First-principles data

## O-vacancy defect near the interface between SiO2 and Si(110), 4.7 Å from interface 2 in a-SiO2, coordinated by 2 Si
TASK results
remark: one site in one model; one charge is only metastable; the same calculation in HSE06 missed its lab check
energy of the +2/0 charge transition level above the valence-band maximum of silicon: -1.31 eV
energy of the +1/0 charge transition level above the valence-band maximum of silicon: -2.87 eV